At the ωB97X-D3(BJ) level, the pre-reactive complex for gas-phase ligand exchange between WO(CH3)2F2 and Al(CH3)3 to form WO(CH3)3F and Al(CH3)2F (singlet) shows a Al-F distance (bond that the reaction forms) of 3.86 Å and a Al-F Mayer bond order (bond that the reaction forms) of 0.00.
According to ωB97X-D3(BJ), the protonolysis reaction AlH(CH3)F(g) + HF(g) → AlHF2(g) + CH4(g) has a Al-F distance (new bond in the first product) of 1.65 Å, a Al-F Mayer bond order (new bond in the first product) of 1.11, a Hirshfeld charge on the Al in the first product of 0.72 e, a H-C distance (new bond in the second product) of 1.10 Å and a H-C Mayer bond order (new bond in the second product) of 1.00.
According to ωB97X-D3(BJ), the post-reaction complex of the ligand exchange PtF6 + Al(CH3)2Cl → PtClF5 + Al(CH3)2F in the gas phase (triplet) has a Al-F distance (bond that the reaction forms) of 1.66 Å and a Al-F Mayer bond order (bond that the reaction forms) of 1.10.